DFT results

When a vacancy on the oxygen sublattice in monoclinic hafnium oxide (charge -1, spin 1/2, on the O site with 4 Hf at a mean 2.20 Å, about C1 symmetry, nucleus: Hf with 7 O at 2.04 to 2.26 Å, 5.75 Å from the atom with the most spin) is calculated with HSE06 (remark: hardly checked against measurements for such a metal; the orbital term is left out, and may be large; the isotropic part lacks core polarization), the hafnium-177 hyperfine interaction tensor eigenvalue closest to zero is 18.7 MHz, the intermediate-magnitude principal value of the ¹⁷⁷Hf hyperfine tensor is 20.0 MHz and the largest-magnitude principal value of the ¹⁷⁷Hf hyperfine tensor is 20.3 MHz.